Calculations on C<sub>13</sub>H<sub>13</sub>ClN<sub>2</sub>OS (P-1, no. 2) with r2SCAN+rVV10 yield a number of electrons in occupied 2p states per N atom of 3.5, an occupied N 2p band centre relative to the VBM of -5.92 eV, a number of electrons in occupied 3p states per S atom of 4.4, an occupied S 3p band centre relative to the VBM of -1.28 eV, a number of electrons in occupied 3p states per Cl atom of 5.1 and an occupied Cl 3p band centre relative to the VBM of -3.31 eV.

Calculations on RbAg<sub>2</sub>HfF<sub>8</sub> (C2/m, no. 12) with DFT-r2SCAN yield a number of electrons in occupied 4p states per Rb atom of 6.0, an occupied Rb 4p band centre relative to the VBM of -8.79 eV, a number of electrons in occupied 4d states per Ag atom of 9.6, an occupied Ag 4d band centre relative to the VBM of -1.83 eV, a number of electrons in occupied 5d states per Hf atom of 1.4 and an occupied Hf 5d band centre relative to the VBM of -5.03 eV.

With r2SCAN+U+rVV10, we obtain for InVBr<sub>3</sub> (Pnma, no. 62) a number of electrons in occupied 5s states per In atom of 1.9, an occupied In 5s band centre relative to the VBM of -2.94 eV, a number of electrons in occupied 5p states per In atom of 0.9, a number of electrons in occupied 3d states per V atom of 3.7, an occupied V 3d band centre relative to the VBM of -1.20 eV and a number of electrons in occupied 4p states per Br atom of 5.4.

Calculations on Mg11Ni4Ga9 (Cmmm) with DFT-r2SCAN yield a number of electrons in occupied 3d states per Ni atom of 9.0, an occupied Ni 3d band center relative to the Fermi level of -1.94 eV, a number of electrons in occupied 4s states per Ga atom of 1.5, an occupied Ga 4s band center relative to the Fermi level of -6.24 eV, a number of electrons in occupied 4p states per Ga atom of 2.8 and an occupied Ga 4p band center relative to the Fermi level of -3.00 eV.

With DFT-r2SCAN, we obtain for Y<sub>2</sub>Pd<sub>3</sub>AuAl<sub>4</sub> (P-4m2, no. 115) a number of electrons in occupied 3p states per Al atom of 2.3 and an occupied Al 3p band center relative to the Fermi level of -2.94 eV.

Calculations on TlNpSn<sub>2</sub>Cl<sub>8</sub> (P-1, no. 2) with r2SCAN+U yield a number of electrons in occupied 6s states per Tl atom of 2.0, an occupied Tl 6s band centre relative to the VBM of -4.05 eV, a number of electrons in occupied 6p states per Tl atom of 0.7, a number of electrons in occupied 6d states per Np atom of 1.6, a number of electrons in occupied 5f states per Np atom of 4.2 and an occupied Np 5f band centre relative to the VBM of -0.37 eV.

Calculations on SrCa<sub>2</sub>Zn<sub>2</sub>Ga<sub>2</sub> (R-3m, no. 166) with DFT-r2SCAN yield a number of electrons in occupied 3d states per Zn atom of 10, an occupied Zn 3d band center relative to the Fermi level of -7.30 eV, a number of electrons in occupied 4s states per Ga atom of 1.6, an occupied Ga 4s band center relative to the Fermi level of -6.09 eV, a number of electrons in occupied 4p states per Ga atom of 3.7 and an occupied Ga 4p band center relative to the Fermi level of -1.57 eV.

Calculations on HgCdCl<sub>2</sub> (R-3m, no. 166) with r2SCAN+rVV10 yield a number of electrons in occupied 5d states per Hg atom of 10, an occupied Hg 5d band centre relative to the VBM of -4.68 eV, a number of electrons in occupied 4d states per Cd atom of 10, an occupied Cd 4d band centre relative to the VBM of -9.05 eV, a number of electrons in occupied 3p states per Cl atom of 5.6 and an occupied Cl 3p band centre relative to the VBM of -4.11 eV.

Calculations on La<sub>6</sub>Au<sub>5</sub>Sn (Cmmm, no. 65) with DFT-r2SCAN yield a number of electrons in occupied 5s states per Sn atom of 1.4, an occupied Sn 5s band center relative to the Fermi level of -7.35 eV, a number of electrons in occupied 5p states per Sn atom of 2.9 and an occupied Sn 5p band center relative to the Fermi level of -1.87 eV.

With r2SCAN+rVV10, we obtain for In<sub>5</sub>Sn<sub>2</sub>Bi<sub>4</sub> (P2/m, no. 10) a number of electrons in occupied 5s states per In atom of 1.3, an occupied In 5s band center relative to the Fermi level of -5.00 eV, a number of electrons in occupied 5p states per In atom of 1.7, a number of electrons in occupied 5s states per Sn atom of 1.5, an occupied Sn 5s band center relative to the Fermi level of -6.96 eV and a number of electrons in occupied 5p states per Sn atom of 2.5.

With r2SCAN+rVV10, we obtain for C<sub>12</sub>H<sub>16</sub>Cl<sub>2</sub>N<sub>2</sub>Si (P-1, no. 2) a number of electrons in occupied 2p states per C atom of 2.9, an occupied C 2p band centre relative to the VBM of -4.43 eV, a number of electrons in occupied 3p states per Cl atom of 5.6 and an occupied Cl 3p band centre relative to the VBM of -0.93 eV.

With r2SCAN+U, we obtain for Ni<sub>2</sub>ScTaO<sub>6</sub> (R3, no. 146) a number of electrons in occupied 3d states per Ni atom of 8.2, an occupied Ni 3d band centre relative to the VBM of -2.58 eV, a number of electrons in occupied 3d states per Sc atom of 1.2, an occupied Sc 3d band centre relative to the VBM of -3.24 eV, a number of electrons in occupied 5d states per Ta atom of 2.3 and an occupied Ta 5d band centre relative to the VBM of -4.32 eV.